Simulation summary

## a-HfO$_{2}$ (6.7 OH/nm²), reaction O-H* + ZnEt2 → O-ZnEt* + C2H6 (ZnEt2 = diethylzinc) at a full inhibitor layer of (dimethylamino)trimethylsilane (bound by SiMe3(NMe2) + H* → SiC3H9* + C2H7N; 2.5 per nm²), less one molecule per cell,, 1.19 nm² supercell, gas pressure 10 Pa
transition-state theory on r2SCAN+rVV10 results
remark: not checked against measurements; one patch of a glass that a learned potential made; with estimated vibrations
log10 of the net rate per site in s⁻¹, ignoring competing reactions (150 °C): 4.4
log10 of the net rate per site in s⁻¹, ignoring competing reactions (250 °C): 4.3
log10 of the net rate per site in s⁻¹, ignoring competing reactions (350 °C): 4.2

## bare TiN(100), reaction MoO2(acac)2 → C10H13MoO6* + H* (by C-H scission, on the surface's metal atoms; MoO2(acac)2 = bis(acetylacetonato)dioxomolybdenum), 1.78 nm² cell
rev-vdW-DF2//r2SCAN+rVV10 results
remark: not checked against measurements
reaction energy (from the separated reactants to the adsorbed products): -4.22 eV

## amorphous WO$_{3}$ with 4.1 OH/nm² (model of the native oxide on W), reaction O-H* + MoCl5 → O-MoCl4* + HCl at a full inhibitor layer of trimethoxy(propyl)silane (bound by Si(nPr)(OMe)3 + H* → SiC5H13O2* + CH4O; 2.0 per nm²), less one molecule per cell,, 1.46 nm² supercell, gas pressure 10 Pa
transition-state theory on rev-vdW-DF2//r2SCAN+rVV10 results
remark: not checked against measurements; from a constrained structure, not a true saddle; one patch of a glass that a learned potential made; with estimated vibrations
Arrhenius activation energy of the reaction from the adsorbed state (400 °C): 0.96 eV
log10 of the rate constant of the reaction from the adsorbed state in s⁻¹ (400 °C): 6.0
log10 of the reaction probability per collision (400 °C): -5.6

## Cu (111), bare, tricarbonyl(trimethylenemethane)ruthenium adsorbed on a full inhibitor layer of thiophene (bound by thiophene → C4H3S* + ½ H2; 4.7 per nm²), 1.48 nm² supercell, gas pressure 10 Pa
transition-state theory on r2SCAN+rVV10 results
remark: not checked against measurements; with estimated vibrations
log10 of the equilibrium fractional coverage by the intact molecule, ignoring reactions (250 °C): -8.7

## Ru (0001), bare, reaction Ru(tmm)(CO)3 → C7H5O3Ru* + H* (by C-H scission; Ru(tmm)(CO)3 = tricarbonyl(trimethylenemethane)ruthenium) at a full inhibitor layer of phenylphosphonic acid (bound by PhPO3H2 → PC6H6O3* + ½ H2; 1.9 per nm²), 1.57 nm² supercell, gas pressure 10 Pa
transition-state theory on r2SCAN+rVV10 results
remark: not checked against measurements; from a constrained structure, not a true saddle; the inhibitors move aside, over an unknown barrier; the top is only an upper limit; the top may be a constrained point on the way into the layer; with estimated vibrations
log10 of the prefactor of the reaction from the adsorbed state in s⁻¹ (250 °C): 12.5

## Co (0001), bare, trichloro(cyclopentadienyl)hafnium adsorbed, 0.84 nm² supercell, gas pressure 10 Pa
transition-state theory on r2SCAN+rVV10 results
log10 of the equilibrium fractional coverage by the intact molecule, ignoring reactions (250 °C): 0.0

## bare W(110), reaction [C4H9S]* + HfCl4 → Cl* + [C4H9S]HfCl3* at a full inhibitor layer of butanethiol (bound by BuSH → C4H9S* + ½ H2; 6.1 per nm²), less one molecule per cell,, 1.48 nm² cell
r2SCAN+rVV10 results
remark: not checked against measurements; the reference layer relaxed to a lower form
reaction energy (from the separated reactants to the adsorbed products): -1.25 eV
reaction energy (from the separated reactants to the separated products): 1.69 eV

## amorphous Si$_{3}$N$_{4}$ with surface densities of 4.3 NH$_{2}$ and 4.3 NH per nm², bis(ethylcyclopentadienyl)ruthenium adsorbed on a full inhibitor layer of octylphosphonic acid (bound by OctPO3H2 + NH2* → PC8H18O3* + NH3; 4.3 per nm²), cell footprint 1.16 nm²
r2SCAN+rVV10 results
remark: not checked against measurements; one patch of a glass that a learned potential made; the slab has a lower form
molecular adsorption energy (negative if bound): -0.62 eV

## α-cristobalite SiO$_{2}$(101) surface with 4.9 OCH$_{3}$ groups per nm², reaction MoCl5 → MoCl4* + Cl* (opening one of the surface's Si-O bonds), 1.63 nm² supercell, gas pressure 10 Pa
transition-state theory on r2SCAN+rVV10 results
remark: this method missed its lab check on sticking probabilities; a lower path may exist; the product can fall back, so it assumes a further step that takes 1 s; with estimated vibrations
log10 of the net rate per site in s⁻¹, ignoring competing reactions (150 °C): -28.6
log10 of the net rate per site in s⁻¹, ignoring competing reactions (250 °C): -25.2
log10 of the net rate per site in s⁻¹, ignoring competing reactions (350 °C): -23.6
log10 of the net rate per site in s⁻¹, ignoring competing reactions (450 °C): -22.4

## Mo (110), bare, reaction C4H11OSi* → CH3* + C3H8OSi* at a full inhibitor layer of methoxytrimethylsilane (bound by SiMe3(OMe) → SiC4H11O* + ½ H2; 2.6 per nm²), cell footprint 1.54 nm²
transition-state theory on r2SCAN+rVV10 results
remark: this method missed its lab check on layers' densities and losses; a higher saddle may lie on the way; other bonds change too; with estimated vibrations
Arrhenius activation energy of the forward reaction (250 °C): 0.68 eV
log10 of the prefactor of the forward reaction in s⁻¹ (250 °C): 12.9
log10 of the rate constant of the forward reaction in s⁻¹ (250 °C): 6.3
log10 of the forward rate per site in s⁻¹, ignoring the reverse reaction (250 °C): 6.3

## a-Al$_{2}$O$_{3}$ (7.2 OH/nm²), reaction O-[C3H9Si]* + ZnEt2 → O-ZnEt* + [C3H9Si]Et (ZnEt2 = diethylzinc) at a full inhibitor layer of (dimethylamino)trimethylsilane (bound by SiMe3(NMe2) + H* → SiC3H9* + C2H7N; 2.7 per nm²), less one molecule per cell,, 1.11 nm² supercell, gas pressure 10 Pa
transition-state theory on HSE06-D3(BJ)//r2SCAN+rVV10 results
remark: not checked against measurements; one patch of a glass that a learned potential made; the slab has a lower form; with estimated vibrations
log10 of the net rate per site in s⁻¹, ignoring competing reactions (150 °C): -16.5
log10 of the net rate per site in s⁻¹, ignoring competing reactions (250 °C): -13.1
log10 of the net rate per site in s⁻¹, ignoring competing reactions (350 °C): -11.2

## bare (110) face of NiAl, reaction MoO2Cl2 → MoO2Cl2* (between the inhibitors) at a full inhibitor layer of butanethiol (bound by BuSH → C4H9S* + ½ H2; 6.5 per nm²), less one molecule per cell,, 0.92 nm² supercell, gas pressure 10 Pa
transition-state theory on r2SCAN+rVV10 results
remark: not checked against measurements; from a constrained structure, not a true saddle; the adsorbed precursor is ionized, so this holds only at about one per cell; the reference layer relaxed to a lower form; the top may be a constrained point on the way into the layer; with estimated vibrations
log10 of the prefactor of the reaction from the adsorbed state in s⁻¹ (400 °C): 12.2
log10 of the rate constant of the reaction from the adsorbed state in s⁻¹ (400 °C): 5.6